formula, symmetry, case, functional, remark, result
baddeleyite-type HfO2, -, "Si_Hf–H_i, charge +1, C1 symmetry, local vibrational mode: the 2nd highest of 6, a bend or wag of H across its bond to O", DFT-r2SCAN, -, share of the mode's kinetic energy (on the defect's H) 0.94; share of the mode's kinetic energy (on an O 0.99 Å from the defect's H) 0.03
gas-phase reaction [In(OMe)]2 → 2 In(OMe), -, -, ωB97M-V//PBE0-D3(BJ), not checked against measurements, dissociation enthalpy at 298 K 157.3 kJ/mol; Gibbs energy of reaction at 298 K and 1 bar 107 kJ/mol; Gibbs energy of reaction at 500 K and 1 bar 72 kJ/mol; Gibbs energy of reaction at 700 K and 1 bar 39 kJ/mol
bare (0001) face of ruthenium, -, "reaction [C4H10O3P]* + MoCl5 → Cl* + [C4H10O3P]MoCl4* at a full inhibitor layer of butylphosphonic acid (bound by BuPO3H2 → PC4H10O3* + ½ H2; 5.7 per nm²), less one molecule per cell,, A = 1.57 nm², P = 10 Pa", transition-state theory on rev-vdW-DF2//r2SCAN+rVV10, "not checked against measurements; each molecule is taken to wait as the bound ion; from a constrained structure, not a true saddle; includes a rearrangement of the surface; the adsorbed precursor is ionized, so this holds only at about one per cell; the reference layer relaxed to a lower form; the top may be a constrained point on the way into the layer; with estimated vibrations", Arrhenius activation energy of the reaction from the adsorbed state (400 °C) 1.26 eV; log10 of the rate constant of the reaction from the adsorbed state in s⁻¹ (400 °C) 2.7
"gadolinium-doped HfO2, monoclinic P21/c polymorph, 6.25% cation-site substitution, 1.56% of O sites vacant as compensation", -, "film constrained in plane to the (001) net of the polar phase, biaxially strained by -1%, own lowest-energy orientation, alloy modeled by one Hf30Gd2O63 SQS", r2SCAN+rVV10, -, mean Bader charge of Gd 2.19 e; mean Bader charge of Hf 2.71 e; mean Bader charge of O -1.36 e
ferroelectric LiNbO3, R3c, Mo on Li's site, DFT-HSE06, a further charge may be stable, highest stable charge 5 e; lowest stable charge -1 e
α-cristobalite SiO2(101) surface with a single-silanol density of 4.9 nm⁻², -, "reaction O-Sn(NMe2)3* → O-SnH(NMe2)2* + MeN=CH2 (β-hydride elimination; following O-H* + Sn(NMe2)4 → O-Sn(NMe2)3* + HNMe2; the grafted Sn is bonded to one O of the surface), surface supercell of 1.63 nm²", HSE06-D3(BJ)//r2SCAN+rVV10, not checked against measurements, activation barrier 2.40 eV
gaseous WCl3(OH), -, name: trichloro(hydroxo)tungsten, ωB97M-V//ωB97X-D3(BJ), -, W 5d share of the extra electron's orbital in the relaxed anion 70 %; Cl 3p share of the extra electron's orbital in the relaxed anion 23 %; share of the extra electron's orbital in the relaxed anion that lies outside the free atoms' occupied shells 4 %; root-mean-square radius of the extra electron's orbital in the relaxed anion 1.7 Å
the gas-phase dissociative electron attachment e⁻ + B(SH)2 → B(SH)⁻ + SH, -, -, CCSD(T)//ωB97X-D3(BJ), not checked against measurements, thermochemical threshold energy at 0 K 2.89 eV
Ag, -, "Cu_Ag–V_Ag, in the energetically most favorable arrangement on its migration route", DFT-r2SCAN, a rival form or path lies close; the same calculation in PBEsol missed its lab check, relaxation volume -11.2 Å³
MoOI adsorbed on the Si-terminated (10-11) surface of hexagonal MoSi2, -, -, rev-vdW-DF2, -, zero-point energy change on adsorption 0.05 eV; net Bader charge on the adsorbate -1.12 e; work function change on adsorption (one adsorbate per 1.07 nm²) -0.20 eV; highest harmonic wavenumber of the adsorbate 607 cm-1
Si2N2O, Cmc21, "C on N's site, in its lowest form at each charge", DFT-HSE06, the supercell may bias an open shell's anisotropy; not checked against measurements, change in formation energy at a hydrostatic volume change of -1.5% (charge 0) 65 meV; change in formation energy at a hydrostatic volume change of +1.5% (charge 0) -72 meV; change in formation energy at -2% biaxial strain in the (001) plane (charge 0) 77 meV; change in formation energy at +2% biaxial strain in the (001) plane (charge 0) -133 meV; change in formation energy at -1% strain under uniaxial stress along [100] (charge 0) 5 meV; change in formation energy at +1% strain under uniaxial stress along [100] (charge 0) -10 meV
bixbyite In2O3, Ia-3, "Cr on In's site, in its lowest form at each charge", DD-r2SCAN, the supercell may bias an open shell's anisotropy; not checked against measurements, "slope of the formation energy with tensile biaxial strain in the (001) plane (charge 0) 92 meV/%; slope of the formation energy with tensile strain under uniaxial stress along [110] (charge 0, minimum over orientations) 26 meV/%; slope of the formation energy with tensile strain under uniaxial stress along [110] (charge 0, maximum over orientations) 37 meV/%"
isolated He⁰–Na⁰ atom pair, -, "positive sign corresponds to δ+ on Na, lowest electronic state obtained", scalar-relativistic r2SCAN, -, dipole moment (0.6 Å apart) -1.31 D; dipole moment (0.7 Å apart) -1.82 D; dipole moment (0.8 Å apart) -2.13 D; dipole moment (0.9 Å apart) -2.33 D; dipole moment (1 Å apart) -2.50 D; dipole moment (1.1 Å apart) -2.64 D
Mo(NH)Br3* → Mo(NH)Br2* + Br* on the Mo/N-terminated β-Mo2N(001) surface, -, -, optB88-vdW//rev-vdW-DF2, the same calculation in rev-vdW-DF2 missed its lab check; the program warned about an electronic state, activation barrier from the adsorbed reactant 0.24 eV
CoSi2, Fm-3m, "Mo migration by the vacancy mechanism, on Co's site, paired with a vacancy of Co, rich limits set by the pure elements or spontaneous vacancies, ignoring other compounds", RPBE on r2SCAN geometries, the same calculation in r2SCAN missed its lab check; a structure wasn't relaxed in its final electronic state; an upper bound; diffusion in real samples may be far faster, activation energy of diffusion with equilibrium vacancies (Co-rich) 3.48 eV; activation energy of diffusion with equilibrium vacancies (Si-rich) 2.24 eV
Ru interstitial in a-HfSiO4, -, "in charge state +3, EF = (E_VBM + E_CBM)/2, averaged over the most favourable site per cell", HSE06 on r2SCAN geometries, not checked against measurements; a learned potential made the glass, solution energy (against a free Ru atom) -2.13 eV